[PBE+D3(BJ)] demicheleite-(Br) (BiSBr) (Pnma), -4.5% biaxial strain in the (100) plane: elastic strain energy = 24.78 meV atom⁻¹, mean biaxial stress (tension positive) = -3.659 GPa
[GGA-PBE] rock-salt ScN (Fm-3m), +0.75% shear strain between [001] and [110]: elastic strain energy = 0.321 meV atom⁻¹, shear stress = 1.218 GPa